Simulation summary

Compound	Symmetry	Case	Method	Remark	Result
θ-tantalum nitride	-	complex formed by a missing Ta atom and Si incorporated on the Ta sublattice, in the lowest-energy configuration along its migration path	r2SCAN	not checked against measurements	lowest principal value of the elastic dipole (positive if it expands the crystal) -13.1 eV; middle principal value of the elastic dipole (positive if it expands the crystal) -8.9 eV; highest principal value of the elastic dipole (positive if it expands the crystal) -8.9 eV
interstitial O in amorphous In-Ga-Zn oxide (In:Ga:Zn = 2:1:2)	-	at a site where it rests at charge 0 as a peroxide ion, with O bonded to Ga at 1.93 Å, In at 2.32 Å, In at 2.50 Å, and O bonded to Ga at 1.99 Å, Zn at 2.05 Å, Fermi level at the conduction band minimum, against ½O2	r2SCAN	a learned potential made the glass; not checked against measurements, and a related check on crystals missed; a single hole may be bound too weakly; one site in one model; includes a lasting rearrangement of the glass	formation energy (charge -1) 0.39 eV
O3 precursor or reactant on a fluorinated monoclinic HfO2(-111) surface with 18.3 fluorine atoms per nm²	-	0.76 intact molecules per nm²	ωB97M-V//r2SCAN+rVV10	not checked against measurements; the surface is metastable, as it has a lower form	adsorption energy (negative if bound) -0.46 eV
RuO2 adsorbed on Al-terminated RuAl(100)	-	-	rev-vdW-DF2	-	zero-point energy change on adsorption 0.05 eV; net Bader charge on the adsorbate -2.49 e; work function change on adsorption (one adsorbate per 1.07 nm²) 0.96 eV; highest harmonic wavenumber of the adsorbate 625 cm-1
amorphous Ga2O3	-	Ga atom (bonded to 5 O at 1.85 to 2.03 Å), defect-free, quenched sample 3	r2SCAN with semicore states	such values missed their lab check; a learned potential made the glass	quadrupole coupling C_Q of ⁷¹Ga -21.2 MHz
AlN(10-10), with one NH2 on each top Al and one H on each top N, after adsorbing 1.1 HCl per nm²	-	0.93 nm² cell	r2SCAN+rVV10	-	mean Bader charge (added H bonded to 1 N) 0.45 e; mean H-N bond length (added H bonded to 1 N) 1.035 Å
silyl-transfer reaction SiH3N(CH3)2 + SiH4 → CH3N(CH3)SiH2SiH3 + H2 in the gas phase	-	-	transition-state theory with Eckart tunneling on ωB97M-V//ωB97X-D3(BJ)	not checked against measurements	log10 of the rate constant in cm³ molecule⁻¹ s⁻¹ (100 °C, high-pressure limit) -46.3; log10 of the rate constant in cm³ molecule⁻¹ s⁻¹ (200 °C, high-pressure limit) -39.5; log10 of the rate constant in cm³ molecule⁻¹ s⁻¹ (300 °C, high-pressure limit) -35.0; log10 of the rate constant in cm³ molecule⁻¹ s⁻¹ (400 °C, high-pressure limit) -31.8
CCHC on Rh(111)	-	-	rev-vdW-DF2	-	shortest bond from adsorbate C to surface Rh 1.95 Å; C-C bond length within the adsorbate 1.46 Å; C-H bond length within the adsorbate 1.09 Å
H-covered Si(110) surface	-	loss peak (mostly the Si-H stretch of SiH bonded to Ge and two Si) in the infrared difference spectrum (after less before, reacting groups only, field normal to the surface, 20 cm-1 line width) of the step H* + H* → H2(g) (at two bonded surface atoms (Ge-H and Ge-H)), simulation cell of 1.3 nm²	r2SCAN+rVV10	the product may have lower forms	harmonic wavenumber 2152 cm-1
MoOI3 on Si-terminated hexagonal MoSi2(10-11)	-	-	rev-vdW-DF2	the surface itself rearranges	shortest bond from adsorbate Mo to surface Si 2.55 Å; shortest bond from adsorbate Mo to surface Mo 2.57 Å; shortest bond from adsorbate I to surface Si 2.55 Å; shortest bond from adsorbate O to surface Si 1.73 Å; shortest bond from adsorbate O to surface Mo 2.14 Å; longest Mo-I bond length within the adsorbate 3.04 Å
MnP-type nickel monosilicide	-	B incorporated on the Si sublattice	PBEsol	not checked against measurements	relaxation volume -6.2 Å³; slope of the formation energy with tensile biaxial strain in the (001) plane 131 meV/%; slope of the formation energy with tensile strain under uniaxial stress along [100] 1 meV/%
beta-silicon nitride	-	S incorporated on the N sublattice, 3-fold Si-coordinated N site, mean distance 1.74 Å, total magnetic moment 1 μB for q = -2 and 0 μB for q = -3, metastable configuration for q = -2	r2SCAN	it has rearranged away from the named sites; one charge is never the lowest (negative U); a lower electronic state was found; such values missed their lab check	relaxation energy (charge -2, from the geometry of charge -3) 1.12 eV; Huang Rhys factor (charge -2, from the geometry of charge -3) 33; effective phonon energy (charge -2, along the -2/-3 configuration coordinate) 29 meV; relaxation energy (charge -3, from the geometry of charge -2) 1.32 eV; Huang Rhys factor (charge -3, from the geometry of charge -2) 42; effective phonon energy (charge -3, along the -2/-3 configuration coordinate) 28 meV
HCOOH/α-Al2O3(0001) adsorption system, fluorinated surface with 15.3 bridging fluorine atoms/nm²	-	0.73 intact molecules per nm²	HSE06-D3//r2SCAN+rVV10	not checked against measurements	adsorption energy (negative if bound) -0.26 eV
Ta vacancy on the Si/Ta-terminated (11-20) surface of C40 TaSi2	-	ideal bulk truncation, energetically most favorable termination	PBEsol	the same calculation in r2SCAN missed its lab check on pure metals' adatoms; a lower path may exist; a lower form of the defect may exist; may not be converged with the cell's size; this ideal face wouldn't be stable in equilibrium	migration barrier (across [001]) 2.47 eV
gas-phase reaction Al(CH3CH(CH2)CH3)2(dmap) → Al(CH3NCH2CH(CH3)O)(CH3CH(CH2)CH3)2 + CH3	-	dmap: 1-dimethylamino-2-propoxide	ωB97M(2)//PBE0-D3(BJ)	not checked against measurements	reaction enthalpy at 298 K 334.1 kJ/mol
wz-AlN:Zn,Si with 25% Zn and 25% Si as percentages of all cation sites	-	zero pressure, single Al24Zn12Si12N48 SQS realization, lowest switching path found with all atoms free to move independently, 48 f.u.	r2SCAN+rVV10	not checked against measurements	switching barrier 101.0 meV per formula unit
CuAl2	I4/mcm	Ti-Ti pair (Ti on Al's site), θ phase structure, 96-site supercell, 3.37 Å apart, on lattice sites 3.19 Å apart, sharing 4 host neighbours	r2SCAN	-	displacement of Ti off the lattice site (the lower of its 2 distinct values) 0.10 Å; displacement of Ti off the lattice site (the higher of its 2 distinct values) 0.25 Å
neutral H atom interacting with a neutral Ga atom in vacuum	-	head-on approach along the lowest potential curve found, at the stated c.m. energy	scalar-relativistic Hartree-Fock	not checked against measurements	distance of closest approach (at 1 eV) 1.148 Å; distance of closest approach (at 3 eV) 1.055 Å; distance of closest approach (at 10 eV) 0.878 Å; distance of closest approach (at 30 eV) 0.662 Å; distance of closest approach (at 100 eV) 0.4354 Å; distance of closest approach (at 300 eV) 0.286 Å
GaMe3 adsorbed on amorphous SiO2 with 2.1 OSiMe3 and 2.1 OH per nm²	-	0.69 intact molecules per nm²	r2SCAN+rVV10	not checked against measurements; distant slab atoms move, so it may depend on the cell's size; one small patch, and a learned potential made the glass; the surface is metastable, as it has a lower form	adsorption energy (negative if bound) -0.79 eV
the gas-phase protolysis SiCl(CH3)3 + CH3OH → SiCl(CH3)2(OCH3) + CH4	-	-	CCSD(T)//ωB97X-D3(BJ)	the same calculation in ωB97M-V missed its lab check on activation energies	activation enthalpy at 298 K (from separated reactants, singlet path) 160.9 kJ/mol
Pca2₁ HfO2 with In on 12.5% and Nb on 12.5% of the cation sites	-	stress-free, one Hf24In4Nb4O64 SQS, monodomain, 1 = long axis, 3 = polarization direction with fluorite as the nonpolar reference	r2SCAN	not checked against measurements	piezoelectric constant d33 -1.8 pm/V; piezoelectric constant d31 -8.7 pm/V; piezoelectric constant d32 -1.4 pm/V; piezoelectric constant d15 -5.8 pm/V; piezoelectric constant d24 7.3 pm/V; piezoelectric constant d33,f of a clamped film (along c) -4.12 pm/V
tetragonal BaTiO3(001) thin film (space group P4mm) with chromium (001) top and bottom electrodes shorted together	-	17 cation planes with TiO2 outermost, Cr in the bcc structure strained to the film's in-plane cell, sharp-interface monodomain model	r2SCAN+rVV10	not checked against measurements; carriers spilled into the film in r2SCAN+rVV10, so barriers and fields reflect a pinned band edge, not the interface	out-of-plane polarization in the film's middle as a share of the bulk's 72 %
wz-AlN:Sr,Ge with 12.5% Sr and 12.5% Ge as percentages of all cation sites	-	fully relaxed, single Al36Sr6Ge6N48 SQS, single domain	r2SCAN	not checked against measurements	elastic constant C11 300 GPa; elastic constant C12 125 GPa; elastic constant C13 97 GPa; elastic constant C33 307 GPa; elastic constant C44 88 GPa
Pb3TeZr5	No. 193	r2SCAN-relaxed structure	LAK	-	mean Fermi velocity 4.01 ×10⁵ m/s
B2 nickel monoaluminide	No. 221	Sn incorporated on the Ni sublattice	PBEsol	not checked against measurements	relaxation volume 14.8 Å³; slope of the formation energy with tensile biaxial strain in the (001) plane -111 meV/%; slope of the formation energy with tensile strain under uniaxial stress along [100] -34 meV/%
face-centred cubic Cu(001) / O / face-centred cubic Cu(001) stack with O at 3.5 × 10¹⁴ cm⁻²	-	lower layer first, close-packed rows parallel	r2SCAN	an idealized interface	net Bader charge per area of the O -3.8 e/nm²
PdSn3Sr	No. 107	r2SCAN-relaxed structure	r2SCAN + Boltzmann transport with a constant mean free path	this method missed its lab check; the bands' parts of the mean Hall coefficient nearly cancel, so unequal scattering could change even its sign	apparent carrier density from the size of the mean Hall coefficient at 295 K 6.75 ×10²² cm⁻³; Hall mobility at 295 K per nm of mean free path 0.483 cm²/(V s)
pristine Mo(110)	-	reaction Hf(NMe2)4 → C8H23HfN4* + H* (by C-H scission; Hf(NMe2)4 = tetrakis(dimethylamido)hafnium) at a full inhibitor layer of butanethiol (bound by BuSH → C4H9S* + ½ H2; 5.9 per nm²), A = 1.54 nm², P = 10 Pa	transition-state theory on r2SCAN+rVV10	not checked against measurements; from a constrained structure, not a true saddle; the inhibitors move aside, over an unknown barrier; with estimated vibrations	Arrhenius activation energy of the reaction from the adsorbed state (250 °C) 5.84 eV; log10 of the prefactor of the reaction from the adsorbed state in s⁻¹ (250 °C) 9.1; log10 of the rate constant of the reaction from the adsorbed state in s⁻¹ (250 °C) -47.2; log10 of the reaction probability per collision (250 °C) -61.4
cleavage of hydrogen from surface-bound Si3H8, with SiH3SiH2SiH2 and H both staying adsorbed, on CoSi2(111) terminated by silicon	-	-	RPBE//rev-vdW-DF2	an adsorbed state has a lower form, perhaps behind a barrier; the saddle is mainly another motion than the bond's breaking; the reactant is unbound in this method, so this means little	activation barrier from the adsorbed reactant 0.37 eV
aluminum	No. 225	(111)[11-2] shear test under a steady hydrostatic tensile preload of 2 GPa, otherwise free to deform, stress and strain zeroed after preloading	r2SCAN	past the first instability in r2SCAN	volume change (at 17.5% shear strain) 1.7 %; volume change (at 19.2% shear strain) 1.9 %; volume change (at 21% shear strain) 2.1 %; volume change (at 24.5% shear strain) 2.5 %
gas-phase ion-pair formation e⁻ + Hf(OMe)2 → Hf(OMe)⁺ + OCH3⁻ + e⁻	-	-	CCSD(T)//ωB97X-D3(BJ)	not checked against measurements; spin-contaminated	thermochemical threshold energy at 0 K 9.87 eV
H/TiN(100) with 1.4 H atoms nm⁻² adsorbed on the originally clean surface	-	cell area 0.71 nm²	r2SCAN+rVV10	-	work function 3.64 eV; change in work function from the unmodified surface 0.84 eV